Calculations on the reaction MoO2Br2(g) + 2/9 (CH3)3CNH2(g) → Mo(s) + 8/9 CO2(g) + 1/9 N2(g) + 2 HBr(g) + 2/9 H2O(g) with RPBE//rev-vdW-DF2 (remark: this method missed its lab check, putting depositions too far uphill) yield an electronic reaction energy of 2.11 eV, a reaction free energy with each gas at 1 bar (200 °C) of 0.68 eV, a reaction free energy with each gas at 1 bar (300 °C) of 0.43 eV and a reaction free energy with each gas at 1 bar (400 °C) of 0.18 eV.

Calculations on the reaction Ru(CH2CHCHCH2)(PhEt)(g) + 13/2 HCHO(g) → Ru(s) + 6 C2H2(g) + 13/2 CO(g) + 17/2 H2(g) (PhEt: ethylbenzene) with r2SCAN+rVV10//rev-vdW-DF2 (remark: this method missed its lab check, putting depositions too far uphill) yield an electronic reaction energy of 17.84 eV, a reaction free energy with each gas at 1 bar (200 °C) of 6.60 eV, a reaction free energy with each gas at 1 bar (300 °C) of 4.69 eV and a reaction free energy with each gas at 1 bar (400 °C) of 2.76 eV.

With r2SCAN+rVV10//rev-vdW-DF2, we obtain for the reaction IrCp(CO)2(g) + 5/2 N2H4(g) → Ir(s) + 5 HCN(g) + 2 CO(g) + 5 H2(g) (remark: this method missed its lab check, putting depositions too far uphill) an electronic reaction energy of 7.32 eV, a reaction free energy with each gas at 1 bar (200 °C) of 0.07 eV, a reaction free energy with each gas at 1 bar (300 °C) of -1.12 eV and a reaction free energy with each gas at 1 bar (400 °C) of -2.33 eV.

With r2SCAN+rVV10//rev-vdW-DF2, we obtain for the reaction Rh(CH2CHCH2)3(g) + 9/2 N2H4(g) → Rh(s) + 9 HCN(g) + 12 H2(g) (remark: this method missed its lab check, putting depositions too far uphill) an electronic reaction energy of 11.56 eV, a reaction free energy with each gas at 1 bar (200 °C) of -1.74 eV, a reaction free energy with each gas at 1 bar (300 °C) of -3.87 eV and a reaction free energy with each gas at 1 bar (400 °C) of -6.03 eV.